Simulation summary

substitutional S atom in the top layer of Ti(0001) by rev-vdW-DF2 (remark: magnetic, but relaxed without spin) => vertical offset of S above the highest atoms of the clean substrate 0.03 Å, S offset from the lattice site 0.04 Å, S–Ti nearest-neighbour distance 2.71 Å, Bader charge of the sulfur atom -1.39 e, largest host-lattice atomic displacement u_max 0.08 Å